DFT results

crystal	case	theory	remark	result
Ga2O3 with an amorphous structure	O atom (bonded to 3 Ga; 2.88 Å from the defect) at interstitial H (charge -1; as H on metal; nearest metals Ga at 1.5 Å, Ga at 2.7 Å, Ga at 2.9 Å, Ga at 3.1 Å and Ga at 3.4 Å)	r²SCAN	not checked against measurements; a learned potential made the glass; usually not the lowest form at this charge; without the cell's charged background, about 0.2 eV higher per unit of positive charge; with the core hole its sign may differ	initial-state O 1s core-level shift (CLS) from the mean O binding energy in the defect-free film -0.22 eV; initial-state chemical shift of the O 1s XPS binding energy from the same atom's defect-free value -0.09 eV
gaseous AlH	name: aluminium monohydride	ωB97M-V//ωB97X-D3(BJ)	-	Al 3s character of the orbital vacated on vertical ionization 35 %; Al 3p character of the orbital vacated on vertical ionization 34 %; H 1s character of the orbital vacated on vertical ionization 26 %; contribution from outside the free atoms' occupied shells to the orbital emptied by vertical ionisation 4 %; root-mean-square radius of the orbital emptied on vertical ionisation 1.8 Å
BH3* → BH2* + H* on Mo(110) precovered with 10.7 O/nm²	1.12 nm² cell	r²SCAN+rVV10//rev-vdW-DF2	the same calculation in rev-vdW-DF2 missed its lab check on clean surfaces' barriers; the layer rearranges into a higher form than its reference, and a lower one may exist; the layer rearranges into a lower form than its reference; the layer has a lower arrangement that the search missed; the barrier may be far too high, as the path may not begin at the reactant's lowest pose; the barrier may be too low, as DFT didn't follow the whole path	reverse activation barrier from the separately adsorbed products 1.15 eV
*CH2CC → *CHCC + *H on Mo5Si3(110) (Si-terminated)	-	harmonic transition-state theory on r²SCAN+rVV10//rev-vdW-DF2	the same calculation in rev-vdW-DF2 missed its lab check on barriers	log10 of the rate constant of the forward reaction in s⁻¹ at 200 °C 2.9; log10 of the rate constant of the forward reaction in s⁻¹ at 300 °C 4.7; log10 of the rate constant of the forward reaction in s⁻¹ at 400 °C 6.0; log10 of the reverse rate coefficient in s⁻¹ per surface site at 300 °C, for unit coverages of the reacting species 4.5